DFT results

| compound | symmetry | case | method | result |
|---|---|---|---|---|
| rhombohedral RbMnCl4 | R-3 | - | r²SCAN+U+rVV10 | shear elastic modulus 12 GPa; E-modulus 30 GPa |
| hexagonal V3Re3Si2B | P-62m | - | r2SCAN | shear elastic modulus 150 GPa; E-modulus 381 GPa |
| rhombohedral Tl2Zr(BO3)2 | R-3m | - | r²SCAN+rVV10 | shear elastic modulus 29 GPa; E-modulus 77 GPa |
| orthorhombic YbFeB4 | Cmmm | - | r2SCAN | shear elastic modulus 192 GPa; E-modulus 432 GPa |
| cubic HfZn | Pm-3m | - | r2SCAN | shear elastic modulus 55 GPa; E-modulus 143 GPa |
| orthorhombic K2PtAs2 | Cmmm | - | r²SCAN+rVV10 | shear elastic modulus 13 GPa; E-modulus 34 GPa |
| orthorhombic WFeSi | Cmcm | spin polarization neglected | r2SCAN | shear elastic modulus 152 GPa; E-modulus 392 GPa |
| orthorhombic Tl3SrInTe3 | Fmm2 | - | r²SCAN+rVV10 | shear elastic modulus 15 GPa; E-modulus 40 GPa |
| hexagonal HfTaB4 | P6/mmm | - | r2SCAN | shear elastic modulus 235 GPa; E-modulus 553 GPa |
| tetragonal K2HgSnTe4 | I-42m | - | r²SCAN+rVV10 | shear elastic modulus 13 GPa |
| hexagonal Sr2PdCu3 | P6/mmm | - | r2SCAN | shear elastic modulus 24.9 GPa; E-modulus 65.1 GPa |
| cubic Os2NbIn | Fm-3m | - | r2SCAN | shear elastic modulus 123 GPa; E-modulus 318 GPa |
| rhombohedral FeAl(BO3)2 | R-3 | - | r²SCAN+U | shear elastic modulus 124 GPa; E-modulus 312 GPa |
| monoclinic Ba2LaNbO6 | C2/m | - | r2SCAN | shear elastic modulus 42 GPa; E-modulus 114 GPa |
| monoclinic CsRb2GaO3 | C2/m | - | r²SCAN+rVV10 | shear elastic modulus 17 GPa; E-modulus 45 GPa |
| hexagonal EuIr5 | P6/mmm | - | r2SCAN | shear elastic modulus 96 GPa; E-modulus 253 GPa |
| tetragonal UFe2Si2 | I4/mmm | - | r2SCAN | shear elastic modulus 37 GPa; E-modulus 100 GPa |
| tetragonal EuIrSi3 | I4mm | - | PBE | shear elastic modulus 59.7 GPa; E-modulus 153 GPa |
| orthorhombic YAu6In | Pmm2 | - | PBE | shear elastic modulus 17.6 GPa; E-modulus 50 GPa |
| Pb2OF2 | P42/nmc | - | r²SCAN+rVV10 | shear elastic modulus 20 GPa; E-modulus 51.1 GPa |
| YAu5 | F-43m | - | r2SCAN | shear elastic modulus 28 GPa; E-modulus 79 GPa |
| cubic Be3B8 | P-43m | spin polarization neglected | PBE | shear elastic modulus 171 GPa; E-modulus 406 GPa |
| ScNi2Al3 | P4/mmm | - | r2SCAN | shear elastic modulus 76 GPa; E-modulus 188 GPa |
| RbAlGe2O6 | P-31m | - | r²SCAN+rVV10 | shear elastic modulus 39 GPa; E-modulus 100 GPa |